| Formula | Symmetry | System | Method | Result |
|---|---|---|---|---|
| TaSe₃ | P2₁/m, #11 | Au replacing Ta (Au_Ta) (site 1 of 2), 1 out of 12 | HSE06 | mean density of states in a window of roughly ±0.4 eV centred on E_F 0.169 states/eV per atom |
| Sn₃Hf₂S₉Se | Cm, #8 | two-dimensional crystal, number of layers: 1 | LDA | computed band gap E_g 0.83 eV |